We ran r2SCAN ΔSCF on r2SCAN+rVV10 geometries on an O atom (bonded to H and C; donating an H bond to O) of intact adsorbed HCOOH on bare w-ZnO(10$\bar{1}$0) (surface concentration Γ = 0.75 nm⁻²) (remark: at best metastable, as a reacted form is lower) and found that its O 1s core-level binding energy (CLBE, from the surface's pre-adsorption vacuum level, aligned to one measured peak) is 537.93 eV, its O 1s relative binding energy (substrate line set to zero) is 2.46 eV, its initial-state contribution to the O 1s core-level shift relative to the substrate peak is 1.03 eV and its O 1s final-state shift vs. the substrate line is 1.43 eV.
When a surface O atom (bonded to 2 H and Hf; donating an H bond to O; 0.3 Å above the adsorbate-free surface's top heavy atom; one of 2 alike) beside intact adsorbed hexafluoroacetylacetone (enol) on hydroxylated monoclinic HfO2(-111), with 2.3 terminal OH, 2.3 bridging OH and 2.3 H2O per nm² (coverage 0.76 per nm²) is calculated with r2SCAN ΔSCF on r2SCAN+rVV10 geometries (remark: its lab check passed, but had no case like this; at best metastable, as a reacted form is lower; a bond of the surface opens), the O 1s core-level binding energy (CLBE, from the surface's pre-adsorption vacuum level, aligned to one measured peak) is 538.17 eV, the O 1s relative binding energy (substrate line set to zero) is 3.43 eV, the initial-state contribution to the O 1s core-level shift relative to the substrate peak is 1.62 eV and the O 1s final-state shift vs. the substrate line is 1.81 eV.
When a surface O atom (bonded to Si, and to Ga of the adsorbate; 0.4 Å below the adsorbate-free surface's top heavy atom) beside the adsorbed product of the step O-GaMe2* + NH3 → O-GaMe(NH2)* + CH4 (earlier: GaMe3 binds at O-H and loses Me as CH4) on silanol-terminated SiO$_{2}$ (α-cristobalite, (101) face) with 4.9 single ≡Si–OH sites per nm² (surface concentration Γ = 0.61 nm⁻²) is calculated with PBEsol ΔSCF on r2SCAN+rVV10 geometries (remark: its lab check passed, but had no case like this; the product may have lower forms), the O 1s core-level binding energy (CLBE, from the surface's pre-adsorption vacuum level, aligned to one measured peak) is 536.97 eV and the O 1s relative binding energy (substrate line set to zero) is -0.97 eV.
When a surface O atom (bonded to 3 Al; 3.2 Å below the adsorbate-free surface's top heavy atom) beside reacted MeOH (split into CH3O (on Al) and H (on O)) on pristine surface of amorphous Al$_{2}$O$_{3}$ (surface concentration Γ = 0.90 nm⁻²) is calculated with r2SCAN ΔSCF on r2SCAN+rVV10 geometries (remark: one small patch, and a learned potential made the glass; other products may be lower), the O 1s core-level binding energy (CLBE, from the surface's pre-adsorption vacuum level, aligned to one measured peak) is 537.06 eV, the O 1s relative binding energy (substrate line set to zero) is 0.18 eV, the initial-state contribution to the O 1s core-level shift relative to the substrate peak is 0.43 eV and the O 1s final-state shift vs. the substrate line is -0.25 eV.
When a surface O atom (bonded to 4 La; 3.4 Å below the adsorbate-free surface's top heavy atom) beside reacted ClF3 (split into ClF2 (on La) and F (on La)) on hydroxylated h-La$_{2}$O$_{3}$(0001) with 10.0 OH nm⁻² (surface concentration Γ = 0.83 nm⁻²) is calculated with HSE06 ΔSCF on r2SCAN+rVV10 geometries (remark: its lab check passed, but had no case like this; one of several forms of this termination; the surface is metastable, as it has a lower form; other products may be lower; a little less sure, as it converged slowly), the O 1s core-level binding energy (CLBE, from the surface's pre-adsorption vacuum level, aligned to one measured peak) is 531.70 eV.
When an O atom (bonded to C and Hf, and to Zr of the surface; one of 2 alike) of intact adsorbed Hf(OMe)4 on hydroxylated monoclinic ZrO2(-111), with 4.5 bridging OH per nm² (coverage 0.75 per nm²) is calculated with r2SCAN ΔSCF on r2SCAN+rVV10 geometries (remark: its lab check passed, but had no case like this; a bond of the surface opens), the O 1s core-level binding energy (CLBE, from the surface's pre-adsorption vacuum level, aligned to one measured peak) is 536.23 eV, the O 1s relative binding energy (substrate line set to zero) is 1.57 eV, the initial-state contribution to the O 1s core-level shift relative to the substrate peak is 0.69 eV and the O 1s final-state shift vs. the substrate line is 0.88 eV.
When a surface O atom (bonded to 2 Ti, and to Al of the adsorbate; level with the adsorbate-free surface's top heavy atom) beside intact adsorbed AlEt3 on clean anatase TiO$_{2}$(101) surface (surface concentration Γ = 0.86 nm⁻²) is calculated with r2SCAN ΔSCF on r2SCAN+rVV10 geometries (remark: its lab check passed, but had no case like this; at best metastable, as a reacted form is lower), the O 1s core-level binding energy (CLBE, from the surface's pre-adsorption vacuum level, aligned to one measured peak) is 535.87 eV, the O 1s relative binding energy (substrate line set to zero) is 0.29 eV, the initial-state contribution to the O 1s core-level shift relative to the substrate peak is -0.10 eV and the O 1s final-state shift vs. the substrate line is 0.39 eV.